Ca₂Mn₃O₈ (#12), (110)-oriented surface / r2SCAN+U / surface formation energy: 1.20 J m-2
Nb₃B₂ (#127), (001)-oriented surface / DFT-r2SCAN / surface formation energy: 3.49 J m-2
Ni₂FeSbO₆ (#146), (101̄4)-oriented surface / r2SCAN+U (remark: may be polar) / surface formation energy: 1.56 J m-2
ZrTa₂C₂ (#71), (103)-oriented surface / DFT-r2SCAN / surface formation energy: 2.20 J m-2
CdZn₂S₃ (#44), (010)-oriented surface / DFT-r2SCAN / surface formation energy: 0.53 J m-2
NbVB₃ (#63), (101)-oriented surface / DFT-r2SCAN / surface formation energy: 2.73 J m-2
tetragonal Mn₂B (#140), (101)-oriented surface / DFT-r2SCAN / surface formation energy: 2.35 J m-2
Zr₂Co₃Ga (#194), (101̄3)-oriented surface / DFT-r2SCAN / surface formation energy: 2.05 J m-2